Computed values

Crystal  Symmetry  Theory  Result
HfLaNO2  I2_12_12_1, orthorhombic  r²SCAN  unit-cell edge length a 5.856 Å; unit-cell parameter b 5.864 Å; lattice constant c 8.103 Å; crystallographic density Dx 8.675 g/cm3; average distance from each atom to its closest neighbor 2.175 Å; average distance d_avg from Hf to the 6 nearest atoms 2.123 Å
B2NP  Pmn2_1, orthorhombic  r²SCAN  unit-cell edge length a 2.880 Å; unit-cell parameter b 5.065 Å; lattice constant c 4.743 Å; crystallographic density Dx 3.197 g/cm3; average distance from each atom to its closest neighbor 1.682 Å